Calculations on Ir$_2$KSb$_2$ (I4/mmm, no. 139) with r2SCAN+rVV10 yield a compression modulus of 51 GPa.

With DFT-r2SCAN, we obtain for IrPt4Cu7Au2Ga2 (P2/m) a compression modulus of 192 GPa.

Calculations on Ga$_5$Bi$_3$O$_{12}$ (Ia$\bar{3}$d, no. 230) with DFT-r2SCAN yield a compression modulus of 163 GPa.

Calculations on Sn$_7$TiO$_{16}$ (C2, no. 5) with r2SCAN+rVV10 yield a compression modulus of 207 GPa.

With DFT-r2SCAN, we obtain for FeCoSi2 (P21) a compression modulus of 233 GPa.

Calculations on Mg2In2O5 (Pbam) with DFT-r2SCAN yield a compression modulus of 160 GPa.

Calculations on ScInP$_2$O$_8$ (I$\bar{4}$m2, no. 119) with DFT-r2SCAN yield a compression modulus of 167 GPa.

With r2SCAN+rVV10, we obtain for Al$_2$PdBr$_8$ (C2/m, no. 12) a compression modulus of 11 GPa.